First-principles data

| Formula | Symmetry | Case | Method | Remark | Result |
|---|---|---|---|---|---|
| ordered Hf0.25Ti0.75 | #194 | - | r2SCAN | - | mean Bader charge (Hf) -0.73 e; mean Bader charge (Ti) 0.27 e |
| Sc4RuAl | F-43m | - | r2SCAN | - | electrons outside the atoms per formula unit 0.09 |
| kyanite (Al2SiO5) | - | aluminum on the silicon site (Al_{Si}), site 2i at 0.31 0.29 0.67 | DD-RSH-CAM | further charges may be stable | transition level above valence band (+1/0) 1.99 eV; transition level below conduction band (+1/0) 8.00 eV |
| SiC | #156 | - | r2SCAN | signs depend on the cell's orientation | ions' part of the Pockels coefficient (r51) -0.24 pm/V; ions' part of the Pockels coefficient (r22) -0.20 pm/V; ions' part of the Pockels coefficient (r33) 0.63 pm/V |
| MnNi2Al5 | #139 | - | r2SCAN+SOC | - | orbital moments (spins along c, Mn) 0.014 μB; orbital moments (spins along a, Mn) 0.015 μB |
| La8Pd5Au | #82 | - | r2SCAN | - | field gradient Vzz (Au) -21.8 ×10²¹ V/m²; field gradient's asymmetry (Au) 0.00; quadrupole coupling size (Au) 288 MHz; highest NQR line (Au) 144 MHz |
| interface of Al0.625Ga0.375N with In0.1875Al0.8125N on GaN(0001) | - | - | HSE06+SOC | this method failed a lab check: barrier for holes | hole barrier from the first layer into the second 0.024 eV |
| RbOsIrP2 | #119 | iridium-193 Mössbauer spectra | r2SCAN | - | quadrupole splitting (Ir) 3.79 mm/s; field gradient Vzz (Ir) 24.6 ×10²¹ V/m²; field gradient's asymmetry (Ir) 0.00 |
| stibnite Sb2S3 | - | - | r2SCAN+SOC | - | undoped Seebeck coefficient (a, 600 K) 262 μV/K; undoped Seebeck coefficient (b, 600 K) -834 μV/K; undoped Seebeck coefficient (c, 600 K) 62 μV/K; undoped Seebeck coefficient (c, 900 K) 3 μV/K |
| K8AuI3Br4 | #166 | - | r2SCAN+rVV10 | - | field gradient Vzz (Au) 2.46 ×10²¹ V/m²; field gradient's asymmetry (Au) 0.00; quadrupole coupling size (Au) 32.6 MHz; highest NQR line (Au) 16.3 MHz |
| K2UO4 | #139 | potassium self-interstitial (K_{i}), in the growth that favours it most | r2SCAN with HSE06 band edges | - | formation energy with Fermi level at valence band top (charge 0) 0.51 eV |
| Hf2Au3 | I4/mmm | - | r2SCAN | - | field gradient Vzz (Hf) -4.35 ×10²¹ V/m²; quadrupole coupling size (Hf) 354 MHz; highest NQR line (Hf) 75.9 MHz |
| Co2Pt | #63 | - | r2SCAN+SOC | - | magnetic anisotropy field 16 T |
| SrPdAuGa2 | #119 | gold-197 Mössbauer spectra | r2SCAN | - | quadrupole splitting (Au) 1.04 mm/s; field gradient Vzz (Au) 9.81 ×10²¹ V/m²; field gradient's asymmetry (Au) 0.00 |
| AgCr3O9 | #20 | - | HSE06 | - | sizes of the largest moments within atomic spheres (Cr) 0.80 μB |
| Ba3Mg2Cu2Sb4 | #164 | conduction electrons | HSE06+SOC | - | Seebeck coefficient at 900 K (doping 1e+18 per cm³) 19 μV/K |
| I-42d CuInSe2(101) on I-42d MgGeAs2(101), fit 2 | - | - | r2SCAN+rVV10 | - | work of separation 0.80 J/m²; interface dipole 0.11 eV |
| Mg2AuZn | #11 | - | r2SCAN | - | field gradient Vzz (Au) 20.8 ×10²¹ V/m²; field gradient's asymmetry (Au) 0.42; quadrupole coupling size (Au) 275 MHz; highest NQR line (Au) 142 MHz |
| BaTi5O11 | #14 | manganese-on-titanium substitution (Mn_{Ti}), site 4e at 0.49 0.17 0.07 | HSE06 | further charges may be stable | transition level above valence band (+2/+1) 0.42 eV; transition level below conduction band (+2/+1) 3.95 eV; transition level above valence band (+1/0) 0.78 eV; transition level below conduction band (+1/0) 3.59 eV; transition level above valence band (0/-1) 2.54 eV; transition level below conduction band (0/-1) 1.83 eV |
| Sc4OsCl4 | #15 | conduction electrons | r2SCAN+SOC | The undoped crystal's own electrons and holes change the coefficient by 10 μV/K or more up to 10¹⁹ per cm³ at 600 K and up to 10²⁰ at 900 K, and the second set's often at heavier doping and lower temperature too. Those values, of which some even have their sign reversed, hang on the gap, and on giving electrons and holes the same relaxation time. r2SCAN usually makes a gap too narrow. HSE06 gives these bands a gap of 1.30 eV; The electrons are so heavy that they may hop rather than move in bands, which the calculation assumes | Seebeck coefficient at 600 K (doping 1e+18 per cm³) -156 μV/K |
| CaMg2Au4 | #139 | gold-197 Mössbauer spectra | r2SCAN | - | quadrupole splitting (Au) 1.57 mm/s; field gradient Vzz (Au) 14.5 ×10²¹ V/m²; field gradient's asymmetry (Au) 0.37 |
| SrLaAu4 | Immm | - | r2SCAN | - | field gradient Vzz (Au) 28.3 ×10²¹ V/m²; field gradient's asymmetry (Au) 0.18; quadrupole coupling size (Au) 375 MHz; highest NQR line (Au) 188 MHz |
| Mg4AuSn | #166 | - | r2SCAN | - | field gradient Vzz (Au) -4.41 ×10²¹ V/m²; field gradient's asymmetry (Au) 0.00; quadrupole coupling size (Au) 58.3 MHz; highest NQR line (Au) 29.1 MHz |
| black dioptase (CuSiO3) | - | neutral vacancy on the silicon sublattice (V_{Si}), Si-rich | r2SCAN | ends as another defect, in which one Cu atom has moved into the empty site | defect formation energy 12.74 eV |
| V2Te2O9 | #14 | molybdenum-on-vanadium substitution (Mo_{V}), site 4e at -0.0 0.25 0.04, in the growth that favours it most | r2SCAN with HSE06 band edges | further charges may be stable | formation energy with Fermi level at valence band top (charge +1) -2.21 eV; formation energy with Fermi level at valence band top (charge 0) 0.20 eV |
| SrIrTeO6 | #149 | - | r2SCAN | - | field gradient Vzz (Ir) -30.8 ×10²¹ V/m²; field gradient's asymmetry (Ir) 0.31 |
| hexagonal YPdAl | - | neutral vacancy on the yttrium sublattice (V_{Y}), Y-rich | r2SCAN | - | unrelaxed formation energy 3.48 eV |
| SnO | P212121 | - | r2SCAN shifted to the HSE06 gap | - | onset of direct absorption at 10 per μm 2.39 eV |
| GdH2 | #225 | - | PBEsol | - | resistivity at 300 K 22.0 μΩ cm |
| FeCoPt6 | #123 | - | r2SCAN+SOC | - | orbital moments (spins along a, Fe) 0.041 μB; orbital moments (spins along a, Co) 0.034 μB; orbital moments (spins along c, Fe) 0.044 μB; orbital moments (spins along c, Co) 0.042 μB |
| Sr2Ir3Sn | #166 | - | r2SCAN | - | field gradient Vzz (Ir) -18.1 ×10²¹ V/m²; field gradient's asymmetry (Ir) 0.05 |
| amorphous Fe65P21Zr8Ga6 | - | - | r2SCAN | a learned potential made the glass; the density missed its lab check | mean coordination by solid-angle shells 11.880; mean bond length by solid-angle shells 2.617 Å |